First-principles data

Q: What does HISS+SOC give for Pb4S3Se (space group P21/m)?
A: The computed smallest direct gap is 0.432 eV.

Task: estimate the HISS+SOC result for the (001) surface of PdAgF4 (space group P21/c) (11.2 Å film).
Answer: computed smallest direct gap 0.710 eV